orthorhombic Ba5P4 in Cmce, no. 64 by SevenNet-0+D3(BJ) (machine-learned potential) => energy of formation -1.1 eV/atom
monoclinic SnPt2O6 in C2/m, no. 12 by LDA (remark: doubtful: it includes the strain energy of another functional's geometry) => energy of formation -1.2 eV/atom
monoclinic As4Al2NSb5 in Pm, no. 6 by HSE06 (remark: doubtful: it includes the strain energy of another functional's geometry) => energy of formation 0.3 eV/atom
triclinic BeAg2SiTe3S in P1, no. 1 by r2SCAN => energy of formation -0.3 eV/atom
triclinic C4H5N3Se5 in P-1, no. 2 by r2SCAN+D3(BJ) => energy of formation 0.2 eV/atom
AlGaSnBi2 in P4/nmm by PET-OMat-S (machine-learned potential) => energy of formation 0.2 eV/atom
orthorhombic PbPd6Bi in Amm2, no. 38 by r2SCAN => energy of formation -0.3 eV/atom
Co2Pd2GeSi in P4mm by r2SCAN (remark: doubtful) => energy of formation -0.1 eV/atom
trigonal BaYCu2Pb2 in P-3m1, no. 164 by AM05 => energy of formation -0.4 eV/atom
ZrPdNiAl in P-6m2 by PBEsol => energy of formation -0.7 eV/atom
tetragonal Cr2Co3Cu in P4/mmm, no. 123 by OFR2 (remark: doubtful: it includes the strain energy of another functional's geometry) => energy of formation 0.1 eV/atom
Lu3PdNi2 in P4/mmm by MACE-MPA-0 (machine-learned potential) => energy of formation -0.6 eV/atom
tetragonal V4Co5P5 in I-4, no. 82 by PET-OMat-S (machine-learned potential) => energy of formation -0.6 eV/atom
rhombohedral PbTiH4 in R-3m, no. 166 by MACE-MPA-0 (machine-learned potential) => energy of formation 0.0 eV/atom
orthorhombic HfTi2N2 in Immm, no. 71 by r2SCAN+SOC => energy of formation -1.7 eV/atom
CdBeSeTe in R3m by r2SCAN => energy of formation -0.5 eV/atom